SeS₂ (P-3m1) | PET-OMat-S (machine-learned potential) (remark: doubtful: it includes the strain energy of another functional's geometry) | formation energy per atom 0.32 eV per atom
ordered Hf₀.₂₅Ti₀.₇₅O₂ (Immm), +1.6% uniaxial deformation along [100] | r2SCAN-L | calculated Eg^dir 2.252 eV
PtNiGe₂ (Pm), biaxial ε∥ = +2.4%, (100) plane | r²SCAN | cell volume per atom 15.2 Å3/atom
ordered Ta₀.₅Nb₀.₅O₂ (Pmn2₁) | LDA (remark: doubtful: it includes the strain energy of another functional's geometry) | formation energy per atom -2.94 eV per atom
Ca2Lu2O5 (P4/mmm) | r²SCAN | calculated Eg^dir 2.303 eV
Yb₄SiSe₃ (I4/mmm) | PET-OMat-S (machine-learned potential) | Hill shear modulus 43.72 GPa | aggregate Young's modulus Y (VRH) 110.8 GPa | elastic constant C11 199.1 GPa | elastic constant C12 21.21 GPa | elastic constant C13 22.47 GPa | elastic constant C33 182.3 GPa
Ir₂NiCu₂Al₅ (Cm), biaxial ε∥ = +3%, (010) plane | LDA | N(E) within ~0.2 eV of EF 0.376 states/eV per atom
Ag₃AsSe₃ (R3c), biaxial ε∥ = +1.5%, (0001) plane | r²SCAN | hole eff. mass (directional harmonic avg.) 0.489 m_0